DFT results

[r²SCAN] amorphous indium-zinc oxide (1:3 In:Zn), Zn atom (bonded to 4 O; 3.64 Å from the defect) at an O vacancy (charge +2; the missing O was bonded to 2 In and 2 Zn; nearest metals In at 1.6 Å, Zn at 2.8 Å, In at 2.8 Å, Zn at 3.2 Å and Zn at 3.2 Å) (remark: such values missed their lab check; a learned potential made the glass; includes a lasting rearrangement of the glass): C_Q (e²qQ/h) of ⁶⁷Zn = 21.5 MHz, EFG tensor asymmetry = 0.76
[LAK on r²SCAN geometries] non-crystalline In–Ga–Zn oxide with [In]:[Ga]:[Zn] = 2:1:2, Zn atom (bonded to 4 O and 1 H; to 4 O without the defect; 1.94 Å from the defect) at interstitial H (charge -1; as H on metal; nearest metals Zn at 1.5 Å, Zn at 1.9 Å, Zn at 2.3 Å, In at 2.7 Å and Zn at 3.3 Å) (remark: such values missed their lab check; a learned potential made the glass; usually not the lowest form at this charge; includes a lasting rearrangement of the glass): C_Q (e²qQ/h) of ⁶⁷Zn = -18.3 MHz
[LAK on r²SCAN geometries] non-crystalline In–Ga–Zn oxide with [In]:[Ga]:[Zn] = 1:1:2, Zn atom (bonded to 4 O; 3.59 Å from the defect) at an O vacancy (charge 0; the missing O was bonded to 1 In and 3 Zn; nearest metals In at 1.6 Å, Zn at 1.8 Å, Zn at 2.3 Å, Zn at 2.4 Å and Ga at 3.6 Å) (remark: such values missed their lab check; a learned potential made the glass): C_Q (e²qQ/h) of ⁶⁷Zn = -16.5 MHz
[HSE06 on r²SCAN geometries] InGaZnO4 (amorphous, low density, 5.24 g/cm³), Zn atom (bonded to 4 O at 1.88 to 2.37 Å), non-defective cell, melt-quench realization 7 (remark: such values missed their lab check; a learned potential made the glass): C_Q (e²qQ/h) of ⁶⁷Zn = 50.0 MHz
[LAK on r²SCAN geometries] non-crystalline In–Ga–Zn oxide with [In]:[Ga]:[Zn] = 4:2:3, Zn atom (bonded to 4 O; 3.76 Å from the defect) at an O vacancy holding one H (charge +1; as H on metal; the missing O was bonded to 3 In and 1 Zn; nearest metals In at 1.9 Å, Zn at 2.0 Å, In at 2.5 Å, In at 3.1 Å and Zn at 3.5 Å) (remark: such values missed their lab check; a learned potential made the glass): C_Q (e²qQ/h) of ⁶⁷Zn = 9.7 MHz
[LAK on r²SCAN geometries] non-crystalline In–Ga–Zn oxide with [In]:[Ga]:[Zn] = 2:1:1, Zn atom (bonded to 4 O at 1.88 to 2.06 Å) (the lower in coupling of 2 such), non-defective cell, melt-quench realization 3 (remark: such values missed their lab check; a learned potential made the glass): C_Q (e²qQ/h) of ⁶⁷Zn = 20.4 MHz
[HSE06 on r²SCAN geometries] non-crystalline In–Ga–Zn oxide with [In]:[Ga]:[Zn] = 2:1:3, Zn atom (bonded to 4 O; 3.50 Å from the defect) (the lower in coupling of 2 such) at interstitial H (charge -1; as H on metal; nearest metals In at 1.8 Å, In at 2.5 Å, In at 2.9 Å, In at 3.2 Å and Zn at 3.3 Å) (remark: such values missed their lab check; a learned potential made the glass; usually not the lowest form at this charge; the sign means little, as η is near 1): C_Q (e²qQ/h) of ⁶⁷Zn = 19.4 MHz
[LAK on r²SCAN geometries] amorphous In-Ga-Zn oxide (In:Ga:Zn = 5:1:3), Zn atom (bonded to 4 O; 3.95 Å from the defect) at interstitial H (charge -1; as a hydroxyl; nearest metals Zn at 2.5 Å, Zn at 2.6 Å, Zn at 2.6 Å, In at 2.9 Å and In at 2.9 Å) (remark: such values missed their lab check; a learned potential made the glass; metals trap two of the electrons, and in HSE06 such forms are almost never as stable as charge +1; includes a lasting rearrangement of the glass): C_Q (e²qQ/h) of ⁶⁷Zn = 24.1 MHz
[LAK on r²SCAN geometries] amorphous In-Ga-Zn oxide (In:Ga:Zn = 3:1:2), Zn atom (bonded to 4 O; 3.83 Å from the defect) at an O vacancy (charge +2; the missing O was bonded to 1 In, 1 Ga and 2 Zn; nearest metals Zn at 2.6 Å, Zn at 2.9 Å, Ga at 3.1 Å, In at 3.1 Å and In at 3.4 Å) (remark: such values missed their lab check; a learned potential made the glass; includes a lasting rearrangement of the glass): C_Q (e²qQ/h) of ⁶⁷Zn = -15.9 MHz
[LAK on r²SCAN geometries] amorphous gallium-zinc oxide (1:1 Ga:Zn), Zn atom (bonded to 4 O at 1.92 to 2.12 Å), non-defective cell, melt-quench realization 2 (remark: such values missed their lab check; a learned potential made the glass; the sign means little, as η is near 1): C_Q (e²qQ/h) of ⁶⁷Zn = -23.6 MHz
[r²SCAN] non-crystalline In–Ga–Zn oxide with [In]:[Ga]:[Zn] = 10:1:1, Zn atom (bonded to 4 O at 1.92 to 2.06 Å), non-defective cell, melt-quench realization 2 (remark: such values missed their lab check; a learned potential made the glass): C_Q (e²qQ/h) of ⁶⁷Zn = 20.7 MHz, EFG tensor asymmetry = 0.69
[LAK on r²SCAN geometries] amorphous indium-zinc oxide (1:1 In:Zn), Zn atom (bonded to 4 O; 2.71 Å from the defect) at interstitial H (charge -1; as a hydroxyl; nearest metals Zn at 2.4 Å, Zn at 2.6 Å, Zn at 2.7 Å, Zn at 2.7 Å and Zn at 2.9 Å) (remark: such values missed their lab check; a learned potential made the glass; it may ionize in a larger cell; metals trap two of the electrons, and in HSE06 such forms are almost never as stable as charge +1; includes a lasting rearrangement of the glass): C_Q (e²qQ/h) of ⁶⁷Zn = 24.3 MHz
[HSE06 on r²SCAN geometries] non-crystalline In–Ga–Zn oxide with [In]:[Ga]:[Zn] = 1:3:6, Zn atom (bonded to 4 O; 2.89 Å from the defect) at an O vacancy holding one H (charge -1; as H on metal; the missing O was bonded to 1 Ga and 3 Zn; nearest metals Zn at 1.4 Å, Zn at 1.4 Å, Zn at 1.6 Å, Zn at 3.4 Å and Zn at 3.4 Å) (remark: such values missed their lab check; a learned potential made the glass; metals trap two of the electrons, and in HSE06 such forms are almost never as stable as charge +1; the sign means little, as η is near 1): C_Q (e²qQ/h) of ⁶⁷Zn = 36.2 MHz
[r²SCAN with semicore states] amorphous In-Ga-Zn oxide (In:Ga:Zn = 3:1:1), Zn atom (bonded to 4 O at 1.92 to 2.03 Å), defect-free, quenched sample 1 (remark: such values missed their lab check; a learned potential made the glass): C_Q (e²qQ/h) of ⁶⁷Zn = 15.3 MHz
[HSE06 on r²SCAN geometries] non-crystalline In–Ga–Zn oxide with [In]:[Ga]:[Zn] = 5:1:6, Zn atom (bonded to 5 O; to 4 O without the defect; 2.92 Å from the defect) at an O vacancy (charge 0; the missing O was bonded to 2 In and 2 Zn; nearest metals Zn at 2.1 Å, In at 2.3 Å, Zn at 2.3 Å, In at 2.5 Å and Zn at 2.9 Å) (remark: such values missed their lab check; a learned potential made the glass; it may ionize in a larger cell): C_Q (e²qQ/h) of ⁶⁷Zn = 15.3 MHz
[r²SCAN] amorphous In-Zn oxide (In:Zn = 1:5), Zn atom (bonded to 4 O; 3.08 Å from the defect) at an O vacancy (charge 0; the missing O was bonded to 1 In and 3 Zn; nearest metals Zn at 1.6 Å, Zn at 1.7 Å, In at 2.2 Å, Zn at 2.6 Å and Zn at 3.1 Å) (remark: such values missed their lab check; a learned potential made the glass): C_Q (e²qQ/h) of ⁶⁷Zn = 19.1 MHz, EFG tensor asymmetry = 0.53
[r²SCAN] non-crystalline In–Ga–Zn oxide with [In]:[Ga]:[Zn] = 1:2:1, Zn atom (bonded to 4 O; 2.75 Å from the defect) at an O vacancy (charge 0; the missing O was bonded to 3 Ga; nearest metals Ga at 1.6 Å, Ga at 1.8 Å, Ga at 2.4 Å, Zn at 2.7 Å and Ga at 3.5 Å) (remark: such values missed their lab check; a learned potential made the glass): C_Q (e²qQ/h) of ⁶⁷Zn = 32.8 MHz, EFG tensor asymmetry = 0.60
[HSE06 on r²SCAN geometries] non-crystalline In–Ga–Zn oxide with [In]:[Ga]:[Zn] = 1:3:2, Zn atom (bonded to 4 O; 3.75 Å from the defect) at an O vacancy (charge +2; the missing O was bonded to 3 Ga; nearest metals Ga at 2.3 Å, Ga at 2.6 Å, Ga at 2.8 Å, Ga at 2.8 Å and Zn at 2.9 Å) (remark: such values missed their lab check; a learned potential made the glass): C_Q (e²qQ/h) of ⁶⁷Zn = 17.1 MHz
[r²SCAN] amorphous In-Zn oxide (In:Zn = 2:1), Zn atom (bonded to 4 O; 2.76 Å from the defect) (the lower in coupling of 2 such) at an O vacancy holding two H (charge +2; as one H on metal and a hydroxyl; the missing O was bonded to 2 In and 2 Zn; nearest metals In at 2.0 Å, Zn at 2.1 Å, In at 2.7 Å, Zn at 3.3 Å and Zn at 3.4 Å) (remark: such values missed their lab check; a learned potential made the glass): C_Q (e²qQ/h) of ⁶⁷Zn = -32.0 MHz, EFG tensor asymmetry = 0.21
[LAK on r²SCAN geometries] amorphous gallium-zinc oxide (1:5 Ga:Zn), Zn atom (bonded to 4 O; 3.72 Å from the defect) (the lower in coupling of 2 such) at an O vacancy holding two H (charge +2; as one H on metal and a hydroxyl; the missing O was bonded to 2 Ga and 1 Zn; nearest metals Ga at 1.4 Å, Zn at 1.9 Å, Ga at 2.3 Å, Zn at 3.6 Å and Zn at 3.6 Å) (remark: such values missed their lab check; a learned potential made the glass; includes a lasting rearrangement of the glass): C_Q (e²qQ/h) of ⁶⁷Zn = -16.8 MHz
[LAK on r²SCAN geometries] non-crystalline In–Ga–Zn oxide with [In]:[Ga]:[Zn] = 1:1:4, Zn atom (bonded to 3 O; to 4 O without the defect; 1.82 Å from the defect) at an O vacancy (charge 0; the missing O was bonded to 1 Ga and 2 Zn; nearest metals Zn at 1.5 Å, Ga at 1.6 Å, Zn at 1.8 Å, Zn at 3.4 Å and In at 3.6 Å) (remark: such values missed their lab check; a learned potential made the glass): C_Q (e²qQ/h) of ⁶⁷Zn = -13.5 MHz
[LAK on r²SCAN geometries] amorphous In-Zn oxide (In:Zn = 1:2), Zn atom (bonded to 5 O at 2.01 to 2.33 Å), defect-free, quenched sample 1 (remark: such values missed their lab check; a learned potential made the glass): C_Q (e²qQ/h) of ⁶⁷Zn = -16.0 MHz